First-principles data

DFT-HSE06 predicts that carbon-doped Hf0.5Zr0.5O2, monoclinic P21/c polymorph, 12.5% cation-site doping (σ = 0, single SQS configuration, Hf14Zr14C4O64) (remark: not checked against measurements) has a calculated band gap (counting any defect levels) of 4.5 eV.
rev-vdW-DF2//r²SCAN+rVV10 gives the reaction [C4H9S]* + Ru(tmm)(CO)3 → [C4H9S]Ru(tmm)(CO)2* + CO (Ru(tmm)(CO)3 = tricarbonyl(trimethylenemethane)ruthenium) at a full inhibitor layer of butanethiol (bound by BuSH → C4H9S* + H*; 5.1 per nm²), less one molecule per cell, on bare C54 TiSi2(001) surface (in-plane cell area 1.57 nm²) (remark: not checked against measurements; other bonds change too; the slab has a lower form) a final-state energy with products adsorbed, relative to reactants at infinite separation of 1.37 eV and a reaction energy to the fully separated products, referenced to the separated reactants of 1.10 eV.
PBE0-D3(BJ) on r²SCAN+rVV10 geometries gives the reaction Si-O + H2O → Si-OH + H-O of one molecule with one Si-O bond in amorphous-phase Y2Si2O7 (one site selected for a low-lying product, d(Si–O) = 1.7 Å, attacked Si with 4 O neighbors, leaving O with 2 Si and 1 Y, ∠ at O = 128° and 139° from this bond) (remark: barely checked against measurements; a learned potential made the glass; other bonds change too; probably about 0.2 eV too low, to judge by coupled cluster on molecules; the search is unsure in glasses with a metal; the highest of 3 saddles; the H passes by way of another atom; includes the molecule's move from another atom, where it may react more easily) a reaction barrier measured from the molecule's most stable state beside the bond of 1.52 eV.
r²SCAN+rVV10//rev-vdW-DF2 gives BH2Cl on Ni(111) (remark: the same calculation in rev-vdW-DF2 missed its lab check) an energy of adsorption (negative = exothermic) of -2.26 eV and a formation energy relative to BH3(g), HCl(g) and H2(g) of -3.20 eV.
r²SCAN+rVV10 predicts that the band of the scissor of NH2 bonded to Si (2 modes per cell) at the reacting site after the step N-H* + Si(nPr)Cl3 → N-Si(nPr)Cl2* + HCl on β-Si3N4(0001) with 6.0 NH2 and 6.0 NH per nm² (1.5 nm² cell) (remark: not checked against measurements; the product may have lower forms) has an infrared intensity per cell for polarization perpendicular to the surface of 30 km/mol.
r²SCAN+rVV10 predicts that monoclinic Hf0.5Zr0.5O2 (P21/c) (in-plane lattice fixed to the polar phase's (111) plane at +2% biaxial strain, most stable orientation of this phase, one Hf16Zr16O64 special quasirandom structure) has a unit-cell volume per cation site of 33.53 Å3 and a σ∥ (mean in-plane stress, tensile positive) of -2.1 GPa.
rev-vdW-DF2//r²SCAN+rVV10 predicts that MoO2Cl2 adsorbed on a-WO3 with 4.1 OH/nm² (W native oxide model) (in-plane cell area 1.46 nm²) (remark: not checked against measurements; one patch of a glass that a learned potential made) has a molecular adsorption energy (negative if bound) of -0.54 eV.
LAK + Boltzmann transport with a constant relaxation time gives filled skutterudite BaRu4Sb12 (relaxed using the r2SCAN functional) (remark: the same calculation in r2SCAN missed its lab check on Hall coefficients for a constant mean free path; the mean Hall coefficient's sign depends on the scattering that is assumed) a normal Hall coefficient at 295 K (low field, negative for n-type conduction) of -3.00 ×10⁻¹⁰ m³/C.